Calculated properties

Formula, Functional, Remark, Result
amorphous AlSiBCaOx (Al:Si:B:Ca = 29:27:23:21), r2SCAN with HSE06's shift, a learned potential made the glass, calculated Tauc gap 6.560 eV; refractive index at 633 nm 1.571
amorphous Ge46Ga12Sb11Se31, r2SCAN+rVV10, a learned potential made the glass; this method failed its lab check; its conductivities tend to be low, Allen-Feldman thermal conductivity at 300 K 0.231 W/(m K); thermal diffusivity at 300 K 0.152 mm²/s
amorphous Si-O-N (N/(N+O) = 0.51), r2SCAN+rVV10, a learned potential made the glass; this method failed its lab check; its conductivities tend to be low, Allen-Feldman thermal conductivity (600 K) 1.41 W/(m K)
"amorphous Hf-Si-Zr-O-N (cation ratio Hf:Si:Zr = 61:24:15, N/(N+O) = 0.23)", r2SCAN+rVV10, a learned potential made the glass, harmonic heat capacity (500 K) 0.383 J/(g K); harmonic heat capacity (600 K) 0.399 J/(g K)